DFT results

Formula	Space group	Method	Remark	Formation energy per atom [eV atom⁻¹]
ordered CdS0.2Te0.8	#82	r²SCAN	-	-0.61
PtAl4Si	#166	HSE06	doubtful: it includes the strain energy of another functional's geometry	-0.52
ScB3N4	#6	PET-MAD-S 1.6 (machine-learned potential)	-	-1.12
InScGe2O7	C2	HSE06	-	-2.18
MgSnF6	#149	HSE06	doubtful: it includes the strain energy of another functional's geometry	-3.01
Y6AlGaCN	#216	LDA	-	-0.83
CdHg3S3Te	#31	HSE06	-	-0.36
ZrCuPdAu	Pmmm	LDA	-	-0.29
Lu2CS	#194	vdW-DF-cx	-	-1.50
Sc4CO	#10	PBEsol	-	-1.29
Sr3NbSn2O9	P-3m1	PBEsol	-	-2.44
K2PdO3	C2/m	r²SCAN+rVV10	-	-1.08
Ti3Pt4	#139	MACE-MPA-0 (machine-learned potential)	-	-0.85
CoPt2Cu3	#63	PBEsol	-	-0.02
CsMgCuSe2	#67	LDA	doubtful: it includes the strain energy of another functional's geometry	-0.92
RbPSe3	Immm	PBEsol	-	-0.50